BN in P63mc, temperature: 300, grain: 2 by HSE → average isotopically pure lattice thermal conductivity at 300 K (BTE, HSE06) 83.12 W/(m K), relative weight of the four-phonon channel in the scattering of phonons that carry heat, from HSE06-based Boltzmann transport at 300 K 10.2 %, MFP below which phonons contribute 50% of κ_lat at 300 K (HSE06, BTE) 297.3 nm
TlNi3ScHf3Te8 in P3m1, no. 156 by HSE06+D3 (remark: without scattering by electrons) → average isotopically pure lattice thermal conductivity at 300 K (BTE, HSE06) 3.30 W/(m K)
Na2TaNbO4 in P-6m2, no. 187, temperature: 300 by HSE → average isotopically pure lattice thermal conductivity at 300 K (BTE, HSE06) 33.62 W/(m K), relative weight of the four-phonon channel in the scattering of phonons that carry heat, from HSE06-based Boltzmann transport at 300 K 7.3 %, MFP below which phonons contribute 50% of κ_lat at 300 K (HSE06, BTE) 54.9 nm